Computed values

Q: What does DFT (LDA) give for Ga_Si (site 3 of 3) in C1 Ge1 Si1 Sn1 (No. 8) (8.33% Ga substitution)?
A: The density of states within about 0.4 eV of the Fermi energy is 0.103 states/eV per atom.

Q: What does DFT-r2SCAN give for Mo_La in Cu2 La2 O5 (No. 55) (1 in every 8 substituted)?
A: The density of states within about 0.4 eV of the Fermi energy is 0.230 states/eV per atom.

Q: What does HISS give for neutral Hf_i in Ba2 Hf1 La1 O6 (No. 12) (calculated in a cell of 30 atoms) (remark: doubtful: the average over energy may be far from the value at the Fermi level itself, and can even change the other way)?
A: The density of states within about 0.4 eV of the Fermi energy is 0.086 states/eV per atom.

Q: What does DFT-PBEsol give for C9 Ru2 Ta16 (No. 12) (dopant pair: middle)?
A: The density of states within about 0.4 eV of the Fermi energy is 0.383 states/eV per atom.

Task: estimate the DFT-r2SCAN result for neutral V_Ga (5-fold site) in Ga7 Pt4 Sr3 (No. 2) (calculated in a cell of 28 atoms).
Answer: density of states within about 0.4 eV of the Fermi energy 0.400 states/eV per atom

Task: estimate the DFT-HSE06 result for Cu_Pt in Pt1 Sb1 Te1 (No. 198) (1 in every 8 substituted).
Answer: density of states within about 0.4 eV of the Fermi energy 0.319 states/eV per atom

Q: What does rev-vdW-DF2 give for neutral Se_Mo (next to 6 S) in Mo3 Nb1 S7 Se1 (No. 6) (calculated in a cell of 24 atoms)?
A: The density of states within about 0.4 eV of the Fermi energy is 0.232 states/eV per atom.

Q: What does DFT-HSE06 give for Al_Ga in Ga2 Si1 V5 (No. 140) (25% Al substitution)?
A: The density of states within about 0.4 eV of the Fermi energy is 0.402 states/eV per atom.